Al<sub>4</sub>N<sub>3</sub>P in P3m1, no. 156 | HSEsol | Debye temperature from elastic constants 767.0 K
SrSn<sub>3</sub>O<sub>4</sub> in P-62c, no. 190 | DFT (PBEsol) | Debye temperature from elastic constants 244.8 K
MgZrGa2 in P4/mmm | DFT (LDA) | Debye temperature from elastic constants 423.6 K
HfMoGe<sub>4</sub> in C2/m, no. 12 | DFT (PBEsol) | Debye temperature from elastic constants 437.6 K